Compound  System  Theory  Remark  Result
non-crystalline InGaZnO4 carrying 6.9 OH per nm² of surface  surface Zn atom (bonded to 4 O; 2.6 Å below the adsorbate-free surface's top heavy atom; one of 2 alike) beside reacted SiMe3Cl (split into C3H9Si (on O) and Cl (on In)), adsorption density 0.86 nm⁻²  r2SCAN ΔSCF on r2SCAN+rVV10 geometries  its lab check passed, but had no case like this; one small patch, and a learned potential made the glass; the surface is metastable, as it has a lower form; its calibration, in a metal, may not carry over; other products may be lower  Zn 2p3/2 BE (vs. E_vac of the adsorbate-free surface, one-point calibration to experiment) 1026.12 eV
non-crystalline SiO2 with 4.1 surface OH groups per square nanometer  reaction [CH3O3S]* + HfCp(NMe2)3 → NMe2* + [CH3O3S]Hf(C5H5)(NMe2)2 (HfCp(NMe2)3 = (cyclopentadienyl)tris(dimethylamido)hafnium) at a full inhibitor layer of methanesulfonic acid (bound by MeSO3H + OH* → CH3SO3* + H2O; 3.4 per nm²), less one molecule per cell,, surface cell area 1.45 nm², p = 10 Pa  transition-state theory on optB88-vdW//r2SCAN+rVV10  not checked against measurements; one patch of a glass that a learned potential made; the slab has a lower form; with estimated vibrations  log10 of the site-normalized net reaction rate in s⁻¹ at 150 °C, with competing channels neglected -4.9; log10 of the site-normalized net reaction rate in s⁻¹ at 250 °C, with competing channels neglected -5.2; log10 of the site-normalized net reaction rate in s⁻¹ at 350 °C, with competing channels neglected -5.4